First-principles data

1. interstitial H in amorphous SnO2: HSE06 + transition-state theory with r²SCAN prefactors (remark: a learned potential made the glass; the activation energy is too high, to judge by measurements on In-Ga-Zn oxides) std. dev. over samples of the defect's diffusion activation energy, q = +1, 100–400 °C 0.19 eV
2. H interstitial defect in a-In-Ga-Sn-Zn-O (In:Ga:Sn:Zn = 2:1:1:2 at.): HSE06 (relaxed in HSE06) + transition-state theory with r²SCAN prefactors (remark: a learned potential made the glass; the activation energy is too high, to judge by measurements on In-Ga-Zn oxides) std. dev. over samples of the defect's diffusion activation energy, q = +1, 100–400 °C 0.21 eV